Simulation summary

[RPBE] HCl adsorbed on Ir(111)-(2×2)-O with 0.25 ML O in fcc hollows, coverage 0.98 per nm², reacted: split into Cl (on Ir) and H (on Ir), 1 Cl-H bond opened (remark: not checked against measurements; other products may be lower): reactive adsorption energy E_ads vs. gas-phase adsorbate (more negative = stronger binding) = -0.58 eV
[RPBE-D3//r2SCAN+rVV10] AlMe3 adsorbed on Si0.5Ge0.5(100)-(2×1), with one Cl on each dimer atom, coverage 0.82 per nm², reacted: split into AlC2H6Cl (with Cl from the surface, on Cl) and CH3 (on Si), 1 Al-C bond opened (remark: not checked against measurements; one random arrangement of the alloy; counts from the monomer, though the vapour can be largely dimers; other products may be lower): reactive adsorption energy E_ads vs. gas-phase adsorbate (more negative = stronger binding) = -1.30 eV
[r2SCAN+rVV10] HCOOH adsorbed on Co(0001), with a full layer of H in fcc hollows, coverage 1.19 per nm², reacted: CH3O2 (with H from the surface, on Co) (remark: not checked against measurements; other products may be lower): reactive adsorption energy E_ads vs. gas-phase adsorbate (more negative = stronger binding) = -0.39 eV
[RPBE] B2H6 adsorbed on bare NiSi(010), in the setting Pnma, whose b is the shortest axis, coverage 0.89 per nm², reacted: split into B2H5 (on Ni and Si) and H (on Si), 1 B-H bond opened (remark: not checked against measurements; the thin slab distorts; the surface is metastable, as it has a lower form; other products may be lower): reactive adsorption energy E_ads vs. gas-phase adsorbate (more negative = stronger binding) = -0.55 eV
[r2SCAN+rVV10] NF3 on the pristine bixbyite In2O3 (111) surface, coverage 0.56 per nm², reacted: split into NO (with O from the surface, on O) and 3 × F (on In), 3 F-N bonds opened (remark: not checked against measurements; other products may be lower): reactive adsorption energy E_ads vs. gas-phase adsorbate (more negative = stronger binding) = -6.44 eV
[rev-vdW-DF2//r2SCAN+rVV10] 1,3-dimethylimidazol-2-ylidene adsorbed on hydroxylated anatase TiO2(001), with 4.7 terminal OH per nm², coverage 0.78 per nm², reacted: C5H9N2 (with H from the surface, unbound) (remark: not checked against measurements; the real surface's reconstruction is left out; other products may be lower): reactive adsorption energy E_ads vs. gas-phase adsorbate (more negative = stronger binding) = -2.20 eV
[vdW-DF2] SiMe2Cl2 adsorbed on bare TiN(100), coverage 0.86 per nm², reacted: split into SiC2H6Cl (on Ti) and Cl (on Ti), 1 Si-Cl bond opened (remark: the same calculation in r2SCAN+rVV10 missed its lab check; other products may be lower): reactive adsorption energy E_ads vs. gas-phase adsorbate (more negative = stronger binding) = -1.59 eV
[RPBE-D3//r2SCAN+rVV10] ClF3 on clean monoclinic HfO2(-111), coverage 0.76 per nm², reacted: split into FCl (on O) and 2 × F (on Hf), 2 Cl-F bonds opened (remark: not checked against measurements; other products may be lower): reactive adsorption energy E_ads vs. gas-phase adsorbate (more negative = stronger binding) = -3.14 eV
[r2SCAN+rVV10] WCl6 on bare CoSi2(111) terminated by a Si-Co-Si trilayer, coverage 0.91 per nm², reacted: split into WCl5 (on Co and Si) and Cl (on Si), 1 W-Cl bond opened (remark: not checked against measurements; other products may be lower): reactive adsorption energy E_ads vs. gas-phase adsorbate (more negative = stronger binding) = -2.90 eV
[HSE06-D3//r2SCAN+rVV10] CF2 adsorbed on the hydroxylated (110) surface of rutile SnO2 carrying 4.7 terminal and 4.7 bridging OH per nm², coverage 0.78 per nm², reacted: CHOF2 (with OH from the surface, on Sn) (remark: not checked against measurements; depends on the slab's thickness; other products may be lower): reactive adsorption energy E_ads vs. gas-phase adsorbate (more negative = stronger binding) = -2.13 eV
[rev-vdW-DF2//r2SCAN+rVV10] H2S on the bare (110) surface of rutile GeO2, coverage 0.93 per nm², reacted: split into SH (on Ge) and H (on O), 1 S-H bond opened (remark: not checked against measurements; depends on the slab's thickness): reactive adsorption energy E_ads vs. gas-phase adsorbate (more negative = stronger binding) = -1.38 eV
[r2SCAN+rVV10] B2H6/MgO(100), clean surface, coverage 0.71 per nm², reacted: 1 of its B on 2 Mg and 1 O, rearranged, and in the adsorbate 1 B-H bond opened (remark: not checked against measurements; other products may be lower): reactive adsorption energy E_ads vs. gas-phase adsorbate (more negative = stronger binding) = -1.25 eV